Calculated properties

TlFeCl4 (Pmn21)
functional: DFT (PBE)
energy of formation: -0.96 eV per atom

WMoCl<sub>6</sub> (F222)
functional: r2SCAN+U+rVV10
energy of formation: -1.20 eV per atom

Rb2PtBr5 (P4/mmm)
functional: r2SCAN+rVV10
energy of formation: -1.21 eV per atom

Rb<sub>2</sub>Ba<sub>2</sub>GaBi<sub>3</sub> (Pm)
functional: r2SCAN meta-GGA
energy of formation: -0.70 eV per atom

TaCoBa₂O₆ (#160)
functional: r2SCAN+U
energy of formation: -2.84 eV per atom

Ti<sub>2</sub>Sn<sub>3</sub> (Cmce)
functional: r2SCAN meta-GGA
energy of formation: -0.30 eV per atom

KSbO2 (C2/c)
functional: r2SCAN+rVV10
energy of formation: -1.70 eV per atom

LaIrSi<sub>3</sub> (I4mm)
functional: DFT (PBE)
energy of formation: -0.85 eV per atom